Simulation summary

Zr adatom on freestanding monolayer 1T-ZrSe2 by rev-vdW-DF2 (remark: such values missed their lab check) -> (+1/0) defect level above the top of the valence band 0.14 eV, (+1/0) defect level below the bottom of the conduction band 0.32 eV, (+1/0) charge transition level relative to the vacuum level -5.62 eV, (0/-1) defect level above the top of the valence band 0.44 eV, (0/-1) defect level below the bottom of the conduction band 0.01 eV, (0/-1) charge transition level relative to the vacuum level -5.32 eV
polar orthorhombic HfO2 [#29], Cr in an interstitial position by DD-RSH-CAM (remark: a lower state may be missing; less sure for a partly filled d or f shell; this method missed its lab check) -> (+1/0) defect level above the top of the valence band 5.59 eV, (+1/0) defect level below the bottom of the conduction band 1.52 eV
As on Se's site in free-standing monolayer InSe by HSE06 (remark: a charge is only barely stable; such values missed their lab check) -> (+1/0) defect level above the top of the valence band 0.00 eV, (+1/0) defect level below the bottom of the conduction band 2.27 eV, (+1/0) charge transition level relative to the vacuum level -6.43 eV
zinc-blende InP, Ga-on-P substitution, total magnetic moment 0 μB for q = +4 and 1 μB for q = +3, metastable configuration at q = +3 by HISS (remark: it has rearranged away from the named sites; one charge is never the lowest (negative U); this method missed its lab check) -> (+4/+3) defect level above the top of the valence band 0.52 eV, (+4/+3) defect level below the bottom of the conduction band 1.21 eV
beta-SiC, Te-on-C substitution by G₀W₀@r2SCAN + r2SCAN relaxation energies (remark: an unsure finite-size correction; not converged with the cell's size; not checked against measurements) -> (+2/+1) defect level above the top of the valence band 1.98 eV
InGaZnO4 [P2/m], Sn on Ga's site next to a vacancy of O, with its cations ordered, on the O site with 2 Ga + 2 Zn neighbours at a mean 1.99 Å, net spin 0 μB at charge +3 and 1 μB at charge +2, in a metastable form at charge +3 by r2SCAN (remark: one charge is never the lowest (negative U); the pair isn't bound at some charges; one charge would lose its carrier to a band; this method missed its lab check) -> (+3/+2) defect level above the top of the valence band -0.06 eV, (+3/+2) defect level below the bottom of the conduction band 1.86 eV
zinc-blende GaAs, P-on-Ga substitution, most stable configuration of each charge state by DD-r2SCAN -> (+2/+1) defect level above the top of the valence band 0.65 eV, dε(+2/+1)/dP, referenced to the VBM 13 meV/GPa, linear pressure coefficient of E_CBM − ε(+2/+1) 101 meV/GPa
rhombohedral MoS2, Si in an interstitial position by DD-RSH-CAM (remark: a lower state may be missing; this method missed its lab check) -> (+2/0) defect level above the top of the valence band 1.03 eV, (+2/0) defect level below the bottom of the conduction band 0.36 eV
zinc-blende GeSi [#216], C in an interstitial position by HSE06 (remark: a lower state may be missing; this method missed its lab check) -> (+1/0) defect level above the top of the valence band 0.30 eV, (+1/0) defect level below the bottom of the conduction band 0.80 eV, (0/-1) defect level above the top of the valence band 0.91 eV, (0/-1) defect level below the bottom of the conduction band 0.18 eV
zinc-blende ZnSe [#216], Li in an interstitial position by HSE06 + a hydrogenic model with r2SCAN's band mass (remark: a lower state may be missing; the host's gap may be too narrow; this method missed its lab check) -> (+1/0) defect level above the top of the valence band 2.40 eV, (+1/0) defect level below the bottom of the conduction band 0.02 eV [experiment: ZnSe (F-43m): defect level below the conduction band = 21 meV (for Li, donor, interstitial Li)]
an adatom of Li on free-standing monolayer 2H-MoTe2 by r2SCAN+rVV10+SOC (remark: such values missed their lab check) -> (+1/0) defect level above the top of the valence band 0.72 eV, (+1/0) defect level below the bottom of the conduction band 0.31 eV, (+1/0) charge transition level relative to the vacuum level -4.22 eV, (0/-1) defect level above the top of the valence band 1.39 eV, (0/-1) defect level below the bottom of the conduction band -0.36 eV, (0/-1) charge transition level relative to the vacuum level -3.55 eV
β-Si3N4 [#176], Re-on-Si substitution, overall spin moment 2 μB when the defect charge is -5, 1 μB when it is -6 by HISS (remark: an unsure charge correction; this method missed its lab check) -> (-5/-6) defect level above the top of the valence band 6.27 eV, (-5/-6) defect level below the bottom of the conduction band 0.35 eV
substrate-free 1L 2H-WS2 with one Cl adatom by r2SCAN+rVV10+SOC (remark: such values missed their lab check) -> (+1/0) defect level above the top of the valence band -0.19 eV, (+1/0) defect level below the bottom of the conduction band 1.90 eV, (+1/0) charge transition level relative to the vacuum level -5.91 eV, (0/-1) defect level above the top of the valence band 0.88 eV, (0/-1) defect level below the bottom of the conduction band 0.83 eV, (0/-1) charge transition level relative to the vacuum level -4.84 eV
C on Se's site in free-standing monolayer GaSe by r2SCAN+rVV10+SOC (remark: such values missed their lab check) -> (0/-1) defect level above the top of the valence band 1.17 eV, (0/-1) defect level below the bottom of the conduction band 1.40 eV, (0/-1) charge transition level relative to the vacuum level -4.89 eV, (-1/-2) defect level above the top of the valence band 3.02 eV, (-1/-2) defect level below the bottom of the conduction band -0.46 eV, (-1/-2) charge transition level relative to the vacuum level -3.03 eV
substitutional nitrogen impurity (N_O) in an amorphous oxide of In and Zn in the atomic ratio 2:1, site-averaged by HSE06 (remark: a learned potential made the glass; not checked against measurements, and a related check on crystals missed) -> (+1/-1) defect level above the top of the valence band 1.66 eV
diamond cubic Si, complex formed by substitutional Sn and N in an interstitial position, most stable configuration of each charge state by DD-r2SCAN -> (+1/0) defect level above the top of the valence band 0.54 eV, dε(+1/0)/dP, referenced to the VBM -5 meV/GPa, linear pressure coefficient of E_CBM − ε(+1/0) -12 meV/GPa
monoclinic ZrO2, As-on-O substitution, substitutional on Wyckoff letter e (multiplicity 4), CN(Zr) = 3, CN(O) = 1, overall mean neighbour distance 2.21 Å by HSE06 (remark: an unsure finite-size correction; the host's gap may be too narrow; not checked against measurements) -> (+5/+3) defect level above the top of the valence band 2.25 eV, (+5/+3) defect level below the bottom of the conduction band 3.02 eV
nitrogen incorporated in place of oxygen in an amorphous oxide of In, Ga and Zn in the atomic ratio 1:1:2, at an O site with original bond lengths of 1.86 and 1.88 Å (Ga–O) and 1.99 Å (Zn–O) by HSE06 (remark: a learned potential made the glass; not checked against measurements, and a related check on crystals missed; one site in one model; includes a lasting rearrangement of the glass) -> (+1/-1) defect level above the top of the valence band 1.24 eV
Ta on B's site in free-standing monolayer h-BN by r2SCAN+rVV10+SOC (remark: such values missed their lab check) -> (+2/+1) defect level above the top of the valence band -1.82 eV, (+2/+1) charge transition level relative to the vacuum level -7.87 eV, (+1/0) defect level above the top of the valence band 1.95 eV, (+1/0) charge transition level relative to the vacuum level -4.09 eV, (0/-1) defect level above the top of the valence band 4.55 eV, (0/-1) charge transition level relative to the vacuum level -1.49 eV
Al_i in amorphous Si2N2O, mean over the most stable site of each cell by DD-PBE0 on r2SCAN geometries (remark: not checked against measurements; a learned potential made the glass; the guest binds to a flaw of the glass in some cells; a charge between them is left out, as it didn't stay on the guest) -> (+3/+1) defect level above the top of the valence band 1.81 eV
alpha-Al2O3, Rh-on-Al substitution, most stable configuration of each charge state by r2SCAN (remark: not checked against measurements) -> (0/-1) defect level above the top of the valence band 4.66 eV, dε(0/-1)/dP, referenced to the VBM 24 meV/GPa, linear pressure coefficient of E_CBM − ε(0/-1) 26 meV/GPa
N on O's site in amorphous In-Ga-Zn oxide (In:Ga:Zn = 5:1:6), at an O site originally bonded to Zn at 1.94 Å, Zn at 1.97 Å, Zn at 2.03 Å, In at 2.10 Å by r2SCAN (remark: a learned potential made the glass; not checked against measurements, and a related check on crystals missed; one site in one model; in a larger cell the conduction band may take its electrons) -> (+1/-1) defect level above the top of the valence band 0.82 eV
monoclinic As2Se3 [P21/c], interstitial W by r2SCAN+rVV10 with HSE06 band edges (remark: a lower state may be missing; spin-orbit coupling matters here, and is left out; less sure for a partly filled d or f shell; a charge may not be stable) -> (+3/+2) defect level above the top of the valence band 0.17 eV, (+3/+2) defect level below the bottom of the conduction band 1.83 eV
w-AlN, complex formed by an O-on-N substitution and a vacancy on the Al sublattice, most stable configuration of each charge state by r2SCAN (remark: not checked against measurements) -> (-1/-2) defect level above the top of the valence band 1.94 eV, dε(-1/-2)/dP, referenced to the VBM 6 meV/GPa, linear pressure coefficient of E_CBM − ε(-1/-2) 36 meV/GPa